Simulation summary

Task: estimate the derived from the study of a defect (r2SCAN, against HSE06's band edges), and from the study of self-trapping (r2SCAN, with the carrier's self-interaction removed) result for an interstitial hydrogen atom in Sc$_{3}$O$_{4}$F (#12).
Answer: cost of replacing a hole by a proton -1.78 eV

Task: estimate the HSE06 result for Ca$_{3}$Ge$_{2}$S$_{2}$ (#166).
Answer: calculated least direct gap 0.97 eV and calculated band gap with spin-orbit coupling 0.68 eV

Task: estimate the the study of adsorption in HSE06 (starting from r2SCAN's structures) result for a (001) slab of HgCuZr (#62).
Answer: adsorption energy of H by HSE06 -0.61 eV, adsorption energy of OH by HSE06 -0.58 eV and adsorption energy of H less that of OH by HSE06 -0.03 eV

Task: estimate the PBEsol result for a (131) slab of BeW$_{4}$B$_{4}$ (#63).
Answer: work function 4.87 eV

Q: What does PET-MAD, on structures that it relaxed and DFT didn't give for a (001) slab of Bi$_{3}$AuPd (#11) (remark: on (001), next to Pd)?
A: The barrier to splitting gaseous H2 by a learned potential, which relaxed the structures is 0.82 eV and the transition-state energy for splitting H2 by a learned potential, which relaxed the structures is 0.82 eV.

Task: estimate the r²SCAN result for GaB$_{4}$As$_{5}$ (#82).
Answer: shear modulus 107 GPa and Young's modulus 249 GPa

Q: What does r²SCAN give for Ir$_{4}$SiTe$_{7}$ (#146)?
A: The magnetic moment is 0.00 μB per atom.

Q: What does r²SCAN give for PtHf$_{4}$C$_{3}$ (#194) (rich: C)?
A: The surface energy of the lowest termination of the easiest face at the C-rich limit is 1.76 J/m².